PBEsol gives O substituting for N (site 3 of 7) in Y2Sc3In2N7 (R3m) (1 in 21) (remark: doubtful: it relaxed to a cell whose proportions differ from the given one's by over 8%) an energy of substitution of -2.96 eV.
HSE06 gives the neutral point defect Mg_La in MgLaPd (P-62m) (27 atoms per supercell, pure elements as reference) (remark: doubtful: it includes the strain energy of another functional's geometry) an energy of formation of 0.83 eV.
r2SCAN+SOC gives NbPt8 (I4/mmm) a DOS near EF (about ±0.2 eV) of 0.847 states/eV per atom.
PBEsol gives the neutral point defect V_Co (site 5 of 7) in PdCo7Si2Ge2 (Pm) (24-site supercell) a DOS near EF (about ±0.4 eV) of 0.990 states/eV per atom, a spin polarization near EF of -14.63 %, a total spin magnetic moment of the cell of 3.93 Bohr magnetons and a max. atomic spin moment ms of 0.788 Bohr magnetons.
GW (G0W0@r2SCAN) predicts that the point defect Te_Ge in scheelite-type zirconium germanate (1/4 substitution) has a computed largest energy gap near the Fermi level of 3.814 eV and a computed E_LUMO − E_HOMO of 3.814 eV.
HSE12 gives the (11-20) surface plane of VNbCSn (P-6m2) (film thickness 4.7 Å) a DOS near EF (about ±0.2 eV) of 0.263 states/eV per atom.
PBEsol predicts that the point defect Bi_Si in β1-trinickel silicide (1/8 substitution) has a DOS near EF (about ±0.4 eV) of 0.592 states/eV per atom.
PBEsol gives Na substituting for Sr in SrPt4Ga2Al (R-3m) (1 in 4) a DOS near EF (about ±0.4 eV) of 0.365 states/eV per atom.
PBEsol predicts that a (001)-oriented film of Ni4S (~10 Å thick, outermost Ni replaced by Mn) has a vacuum work function of 3.69 eV.
HSE06 predicts that Pb2HgSnSe4 (P2/m) has a DOS near EF (about ±0.4 eV) of 0.098 states/eV per atom.
r2SCAN+SOC predicts that the point defect Ta_Hf in Hf3Si (Pm-3n) (1/24 substitution) has a DOS near EF (about ±0.4 eV) of 1.014 states/eV per atom.
HSEsol gives the (11-20) surface plane of AlSiCN (P3m1) (film thickness 9.3 Å) a conduction band minimum below the vacuum level of 2.77 eV.
HSE06 predicts that FrYS2 (R-3m) has a G_VRH of 26.43 GPa, a VRH-averaged elastic modulus E of 65.96 GPa, a C11 of 82.60 GPa, a C12 of 23.27 GPa, a C13 of 23.02 GPa and a C33 of 88.57 GPa.
HSE06 predicts that the point defect Ti_In in InGaAl2P4 (Amm2) (1/4 substitution) has a computed E_LUMO − E_HOMO of 1.533 eV, a total spin magnetic moment of the cell of 1 Bohr magnetons and a max. atomic spin moment ms of 0.852 Bohr magnetons.
r2SCAN predicts that the point defect Re_Zn in wurtzite zinc sulfide (1/24 substitution) (remark: doubtful: the run may have ended in a false, metastable or unconverged electronic or spin state) has a computed largest energy gap near the Fermi level of 1.514 eV and a computed E_LUMO − E_HOMO of 0.000 eV. In experiments on undoped ZnS (2H, P63mc), the band gap is 3.91 eV (2 K, gap at Gamma).
r2SCAN predicts that the (001) surface plane of chromium(II) bromide (P42/mnm) (film thickness 5.6 Å) has a max. atomic spin moment ms of 4.003 Bohr magnetons.
HSE06 predicts that Pt substituting for Cu in CoAu2CuSn4 (P2/m) (1 in 4) has a DOS near EF (about ±0.4 eV) of 0.344 states/eV per atom.
HSE06 predicts that the neutral point defect V_Ti in titanium trialuminide (P63/mmc) (48-atom supercell, Al-rich conditions) (remark: doubtful: it includes the strain energy of another functional's geometry) has an energy of formation of -0.39 eV.
LDA predicts that the (100) surface of Zr2PtSi2 (P4/mbm) (6.3 Å film) has a conduction band minimum below the vacuum level of 3.93 eV.
BEEF-vdW predicts that CsMnO6At (P312) has a max. atomic spin moment ms of 2.585 Bohr magnetons.
r2SCAN predicts that the point defect Bi_Ba in scheelite-type barium tungstate (I41/a) (1/4 substitution) has an energy of substitution of 7.19 eV.
SOGGA predicts that the (110) surface plane of BaY4In5 (P4/mmm) (film thickness 8.0 Å) has a DOS near EF (about ±0.2 eV) of 0.985 states/eV per atom.
HSE06 gives the neutral point defect Mg_i in Mg2Cd5ZnS8 (Cm) (32-site supercell) a maximum host-atom displacement of 1.462 Å.
PBEsol predicts that Li2Ga22Ge3 (P1) (distant pair) has a DOS near EF (about ±0.4 eV) of 0.369 states/eV per atom.
PBEsol predicts that ZrCoNi5Si6 (Cmm2) (remark: doubtful: the average over energy may be far from the value at the Fermi level itself, and can even change the other way) has a DOS near EF (about ±0.4 eV) of 0.612 states/eV per atom.
r2SCAN predicts that Ag2Cr2SnS6 (C2/m) has a directionally averaged hole effective mass (harmonic mean) of 1.652 m_e and a max. atomic spin moment ms of 3.018 Bohr magnetons.
r2SCAN+D3(BJ) predicts that the (100) surface of CaPd2PAs (I4mm) (8.4 Å film) has a vacuum work function of 4.07 eV.
PBEsol gives Na2LaYTe2S2 (P2/m) an enthalpy of formation of -1.52 eV per atom.
HSE06 gives the neutral point defect Al_i in Al7P2As3Sb2 (R3m) (56-site supercell) (remark: doubtful) a total spin magnetic moment of the cell of 0.239 Bohr magnetons and a max. atomic spin moment ms of 0.003 Bohr magnetons.
LDA gives Ti4CoPt3Si4 (Pm) a DOS near EF (about ±0.4 eV) of 0.593 states/eV per atom.
HSE06 gives the (100) surface of TiRuO3 (P21/m) (10.4 Å film) a conduction band minimum below the vacuum level of 5.50 eV.
PBEsol+DMFT gives NbFe4Rh (F-43m) a max. long-lived d moment (PM state) of 1.130 Bohr magnetons and a max. d-shell μ_inst of 2.062 Bohr magnetons.